First-principles data

AsGaIn≡As• near Al2O3 on As-terminated In0.5Ga0.5As(001), 1.3 Å into the In0.5Ga0.5As from interface 1, the upper As-terminated (001) face of In0.5Ga0.5As against Al2O3, total charge 0, reaction: As• + H2O → As-OH + H | LC-ωPBE (remark: one path at one site in one model; the released atom ends up bonded, not free; an end point may not be fully relaxed; may include a change elsewhere in the stack; more than one step, with one saddle converged; the path dips below its start; not checked against measurements) | forward barrier: 2.36 eV
gas-phase reaction Ge(NiPr2)4 → Ge(NHiPr)(NiPr2)3 + propene | r2SCAN-D4//PBE0-D3(BJ) (remark: not checked against measurements) | activation enthalpy at 298 K (one step): 250.5 kJ/mol
one Ta atom on free-standing monolayer 1H-WS2 with two neighbouring empty S columns | rev-vdW-DF2 on r2SCAN+rVV10 geometries (remark: the same calculation in r2SCAN+rVV10 missed its lab check) | binding energy (at its deepest site, against the free atom, positive if bound): 6.79 eV | energy relative to the free atom (at the transition state for passing through): -4.21 eV | energy relative to an adatom on the pristine sheet (at its deepest site): -4.55 eV | energy relative to an adatom on the pristine sheet (at the transition state for passing through): -1.97 eV
gaseous SnMe2Et, name: ethyldimethyltin | ωB97X-D3(BJ) | Hirshfeld charge on the Sn atom: 0.36 e | Hirshfeld charge on each methyl ligand: -0.13 e | Hirshfeld charge on the ethyl ligand: -0.11 e | Hirshfeld spin population on the Sn atom: 0.73 | Hirshfeld spin population on each methyl ligand: 0.09 | Hirshfeld spin population on the ethyl ligand: 0.10
the aqueous oxidation of the Si-H bond of SiH2(GeH3)-H (a cluster model of SiGe) by peracetic acid, 3 further explicit waters, etchant at 1 mol/L, multistep oxidation | ωB97M-V/C-PCM//B3LYP-D4 (remark: this method missed its lab check) | Gibbs energy of the reactant complex relative to the separated reactants (25 °C): 36.7 kJ/mol | Gibbs energy of the intermediate relative to the separated reactants (adduct, 25 °C): 94.3 kJ/mol | Gibbs energy of the second transition state relative to the separated reactants (H-O forms, Si-H breaks, O-O breaks and H transfer, 25 °C): 145.8 kJ/mol | Gibbs energy of the product complex relative to the separated reactants (25 °C): -390.4 kJ/mol
hexagonal Ru7B3 (P6_3mc, no. 186), cell and coordinates from the r²SCAN meta-GGA | DFT (r2SCAN) | ballistic conductance per area (across the (0001) plane): 0.557 ×10¹⁵ S/m² | ballistic conductance per area (across the (10-10) plane): 0.454 ×10¹⁵ S/m² | ballistic conductance per area (across the (11-20) plane): 0.456 ×10¹⁵ S/m² | ballistic conductance per area (across the (10-11) plane): 0.545 ×10¹⁵ S/m²
(001)-oriented silicon (2×1 surface, bare apart from the active site), band of the Si-Si stretch of SiH bonded to Ge and two Si (mixed with the motion of the slab's own bonds; one mode per cell) at the reacting site after the step SiH2* → SiH* + H* (bridging neighbouring atoms of two dimers in one row (Si and Ge)), cell covering 2.4 square nanometres | rev-vdW-DF2 (remark: not checked against measurements; the product may have lower forms) | infrared intensity (per cell, field normal to the surface): 0.0 km/mol
methylated amorphous SiO2 (a model of SiOCH), with 2.8 Si-CH3 and 1.4 OH per nm², reaction OH* + pyrrole → NC4H4* + H2O, 1.45 nm² cell | optB88-vdW//r2SCAN+rVV10 (remark: not checked against measurements; one patch of a glass that a learned potential made; the slab may have a lower form) | reaction energy (from the separated reactants to the adsorbed products): -0.11 eV | reaction energy (from the separated reactants to the separated products): 0.28 eV | desorption energy of the gaseous product: 0.40 eV
tin-doped wurtzite Zn0.67Mg0.33O (2.08% of the cation sites) with 2.08% compensating cation vacancies, fully relaxed, single Zn30Mg16SnO48 SQS | hybrid DFT (HSE06) (remark: the same calculation in r2SCAN+rVV10 missed its lab check) | optical permittivity perpendicular to c: 3.32 | optical permittivity along c: 3.40
orthorhombic hafnium oxide (Pca2_1, no. 29), vacancy-mediated W diffusion on the Hf sublattice, path: the lowest for long-range travel along one line, charge -2 | hybrid DFT (HSE06) (remark: a rival form or path lies close; not checked against measurements) | migration volume (positive if pressure raises the barrier): -0.7 Å³ | slope of the migration barrier with tensile biaxial strain in the (001) plane: 166 meV/% | slope of the migration barrier with tensile strain under uniaxial stress along [100]: -9 meV/%
gas-phase ligand exchange MoH2Cp2 + SiH2I2 → MoHCp2I + SiH3I | transition-state theory with Eckart tunneling on PBE0-D3(BJ)//ωB97X-D3(BJ) (remark: not checked against measurements; part of the path wasn't followed, so the barrier may be higher) | log10 of the rate constant in cm³ molecule⁻¹ s⁻¹ (100 °C, high-pressure limit): -26.8 | log10 of the rate constant in cm³ molecule⁻¹ s⁻¹ (200 °C, high-pressure limit): -24.4 | log10 of the rate constant in cm³ molecule⁻¹ s⁻¹ (300 °C, high-pressure limit): -22.7 | log10 of the rate constant in cm³ molecule⁻¹ s⁻¹ (400 °C, high-pressure limit): -21.6
gas-phase reaction Mo(MeCp)(CO)2(NO) + NH3 → Mo(NH2)(CO)2(NO) + MeCpH | PBE0-D3(BJ) (remark: not checked against measurements; the saddle lies below the separated products; the barrier from the reactants' complex may be much higher) | activation enthalpy at 298 K (one step, from separated reactants): 141.4 kJ/mol | activation entropy at 298 K and 1 bar (one step, from separated reactants): -149 J/(mol K)